[DFT (r2SCAN)] Si0.5Ge0.5(100)-(2×1), with one H on each dimer atom, then modified (H replaced by F: 4.9 per nm²), recoil ejection of SiF3 from the surface, T = 0 K, supercell area 1.22 nm², outward normal recoil of the whole SiF3 species, with its Si atom 0.89 Å deeper than the topmost atom and 1 Si–Ge bond to the surface (remark: not checked against measurements): frozen-atom removal energy (to take neutral SiF3 far away with every atom frozen) = 2.89 eV
[DFT (r2SCAN)] amorphous phase of In-Ga-Zn-O with 2:1:2 cation stoichiometry, O atom (bonded to 2 In, 1 Ga and 1 Zn; 3.87 Å from the defect) at interstitial H (charge -1; as H on metal; nearest metals Ga at 1.6 Å, Ga at 2.1 Å, Zn at 2.9 Å, Ga at 3.2 Å and Ga at 3.2 Å) (remark: not checked against measurements; a learned potential made the glass; usually not the lowest form at this charge; without the cell's charged background, about 0.2 eV higher per unit of positive charge; with the core hole its sign may differ): initial-state O 1s binding-energy shift (relative to its element's mean in the defect-free film) = 0.38 eV, initial-state O 1s binding-energy shift (relative to the same atom without the defect) = -0.02 eV
[DFT (r2SCAN)] a-In-Ga-O (cation ratio In:Ga = 3:1), O atom (bonded to 3 In and 1 Ga; 3.02 Å from the defect) at an O vacancy (charge 0; the missing O was bonded to 3 In and 1 Ga; nearest metals In at 1.9 Å, In at 2.2 Å, In at 2.5 Å, Ga at 3.1 Å and Ga at 3.5 Å) (remark: not checked against measurements; a learned potential made the glass; it may ionize in a larger cell; includes a lasting rearrangement of the glass; with the core hole its sign may differ): initial-state O 1s binding-energy shift (relative to its element's mean in the defect-free film) = 0.41 eV, initial-state O 1s binding-energy shift (relative to the same atom without the defect) = 0.10 eV
[r²SCAN with semicore states] amorphous phase of In-Ga-Zn-O with 1:3:2 cation stoichiometry, O atom (bonded to 2 Ga and 1 Zn at 1.82 to 1.92 Å), pristine structure from quench run 3 (remark: such values missed their lab check; a learned potential made the glass): quadrupole coupling C_Q of ¹⁷O = 4.90 MHz
[ωB97M-V/SMD//B3LYP-D4] second transition state in the aqueous cleavage of the Si-C bond of Si(OSiH3)(OH)2-CH3 (a cluster model of a low-k organosilicate) by water, 3 further explicit waters, in pure water, associative path; at this point: 2 H transfers: Si-C Wiberg bond order (bond to the leaving group) = 0.78, intrinsic atomic orbital charge on the central Si = 1.78 e, intrinsic atomic orbital charge on the leaving C = -0.92 e
[r²SCAN+rVV10] amorphous Si3N4 bearing 4.3 fluorine atoms and 4.3 NH groups per square nanometer, reaction Mo(CO)6 → Mo(CO)5* + CO, in-plane cell area 1.16 nm² (remark: one patch of a glass that a learned potential made; the slab has a lower form): Bader charge of the reacting N atom at the transition state = -2.36 e, Bader charge of the reacting Mo atom at the transition state = 1.42 e, Bader charge of the reacting C atom at the transition state = 1.14 e
[RPBE//rev-vdW-DF2] elementary step CH3CH2OH* → CH3CHOH* + H* over Ru(0001) in the presence of 1.3 adsorbed PhEt molecules per nm², 1.59 nm² cell, PhEt: ethylbenzene: reverse activation barrier from the separately adsorbed products = 1.11 eV
[HSE06 on r²SCAN geometries] amorphous phase of In-Ga-Zn-O with 1:3:6 cation stoichiometry, O atom (neighbours Zn at 1.90 Å (which has 3 O), Zn at 1.93 Å (3 O), Zn at 1.99 Å (4 O), Zn at 2.08 Å (4 O); H at 2.29 Å; 1.85 Å from the defect) at an O vacancy holding one H (charge 0; as H on metal; the missing O was bonded to 1 Ga and 3 Zn; nearest metals Zn at 1.6 Å, Zn at 1.7 Å, Zn at 1.8 Å, Zn at 3.5 Å and Zn at 3.5 Å) (remark: not checked against measurements; a learned potential made the glass; this form is never the stable one in HSE06): isotropic ¹⁷O hyperfine coupling = -43.6 MHz, principal ¹⁷O hyperfine value (smallest in size) = -23.6 MHz, principal ¹⁷O hyperfine value (middle in size) = -23.9 MHz, principal ¹⁷O hyperfine value (largest in size) = -83.2 MHz
[ωB97M-V//ωB97X-D3(BJ)] gas-phase dissociation TaF4(OiPr)⁺ → TaF4 + OiPr⁺ (rearranged) (remark: not checked against measurements): dissociation energy at 0 K = 0.08 eV
[r²SCAN + a Boltzmann size-effect model] Zr2Al (#140), (111) surface orientation, [10-1] transport direction, no grain boundaries, purely diffuse surface scattering (remark: not checked against measurements; its bulk resistivity comes from a calculation that missed its lab check): square-wire resistivity at 295 K (5 nm wide) = 73.6 μΩ cm, square-wire resistivity at 295 K (10 nm wide) = 58.1 μΩ cm, square-wire resistivity at 295 K (20 nm wide) = 50.9 μΩ cm
[r²SCAN+rVV10 on rescaled rev-vdW-DF2 geometries] As_Co defect 0.7 Å beneath the Si-terminated (111) surface of CoSi2, As shifts off the site during geometry optimization (remark: the same calculation in rev-vdW-DF2 missed its lab check on pure metals; the thin clean slab is slightly more stable with its upper planes slid): substitution energy (As taken from gaseous AsH3 minus 3/2 H2, Co returned to ferromagnetic solid Co) = 0.20 eV, segregation energy (from the like site 3.8 Å deep, negative if this site is favored) = -1.25 eV
[CCSD(T)//ωB97X-D3(BJ)] the gas-phase dissociative electron attachment e⁻ + Me2SO2 → CH3SO2CH2 + H⁻, parent molecule: dimethyl sulfone (remark: not checked against measurements): thermochemical threshold energy at 0 K = 3.72 eV